HISS gives an O vacancy whose neighbors include 2 N in place of 2 O, near the interface of a-Al2O3 on a-InGaZnO4 (d_int = 0.6 Å (in a-Al2O3, from interface #1)) (remark: one site in one model; one charge is only metastable; involves a charge at which two N have bonded as N2 or its anion; the defect moves or rebonds away from this site; includes a wider rearrangement of the stack; an unsure charge correction; the same calculation in HSE06 missed its lab check) a +6/+5 CTL referenced to the VBM of amorphous InGaZnO4 of 4.96 eV. HISS predicts that a Ga vacancy with added 3 H near the interface of amorphous SiO2 on amorphous InGaZnO4 (2.6 Å into the amorphous InGaZnO4 from interface 1) (remark: one site in one model; one charge is only metastable; the glass itself may hold the carrier; includes a wider rearrangement of the stack; the same calculation in HSE06 missed its lab check) has a +1/0 CTL referenced to the VBM of amorphous InGaZnO4 of -0.03 eV.